CF4InN2Ta in I-4m2, tetragonal by HSE06 -> enthalpy of formation -1.83 eV per atom
(100)-oriented HNOSn surface in Pnma, orthorhombic by r2SCAN+rVV10 -> surface energy γ 1.05 J/m2
Ni15Sb10Sm6 in P63/m, hexagonal by r2SCAN+rVV10 -> ω_p,min over all directions 1.35 eV, ω_p,max 3.14 eV, plasma frequency along the a axis 1.35 eV, b-axis plasma frequency 1.35 eV, c-axis plasma frequency 3.14 eV, root mean square Fermi velocity 2.24 10⁵ m/s
Ti2MoC2N in P-3m1 by r2SCAN -> volume per atom 10.0 Å³/atom
Ba4KNb4O24Rb3Ti4 in P3m1, trigonal by r2SCAN, of the electrons alone, at long wavelengths -> birefringence Δn 0.009, optical index n 2.198
BiIrS in P213 by r2SCAN+rVV10 -> enthalpy of formation -0.36 eV per atom
LaOTe2 in Cmcm, orthorhombic by r2SCAN+rVV10 -> bulk modulus 50 GPa
C2N4Si5 in P31m, trigonal, temperature: 300, grain: 20 by Boltzmann equation in PET-MAD, on a structure that the potential relaxed and DFT didn't -> average phonon thermal conductivity at 300 K from Boltzmann transport with an ML potential 182.77 W/mK, lattice contribution to the thermal conductivity at 300 K, maximum over all directions (Boltzmann transport, machine-learnt potential) 195.52 W/mK, LTC in the most thermally resistive direction at 300 K from the phonon Boltzmann equation with MLIP force constants 176.39 W/mK, ratio of maximum to minimum directional lattice thermal conductivity at 300 K from the Boltzmann transport equation with a machine learning interatomic potential 1.11, direction-averaged LTC in the isotopically pure limit at 300 K (MLP-based phonon BTE) 190.01 W/mK, MLIP-BTE average phonon linewidth normalized by frequency at 300 K 0.19 %
1T-NbSe2 by r2SCAN+rVV10 -> degree of current spin polarization (negative when minority-spin dominated) 0.00 %, root mean square Fermi velocity 4.94 10⁵ m/s, ω_p,min over all directions 2.41 eV, ρλ product 14.9 10⁻¹⁶ Ω m², minimum ρλ over the transport axes 11.6 10⁻¹⁶ Ω m², worst-axis ρλ product 33.9 10⁻¹⁶ Ω m²
Bi2MgSnS5 in P3m1 by r2SCAN -> enthalpy of formation -0.65 eV per atom
CrFeO3 in R-3, rhombohedral by r2SCAN+U -> shear modulus 103 GPa, tensile modulus 267 GPa
NbVO4 in P21212 by r2SCANh -> highest magnetic moment on any atom 1.51 μB, magnetic polarization J 0.00 T, E(lowest non-FM order) − E(FM) -1 meV per magnetic atom